Computed values

With HSE06@PBE, we obtain for wurtzite SiGe [P63mc] a calculated smallest direct gap of 1.043 eV. Calculations on the (100) facet of ordered AlP₀.₅As₀.₅ [Pmn2₁] (3.9 Å film) with HSEsol yield a calculated smallest direct gap of 2.790 eV.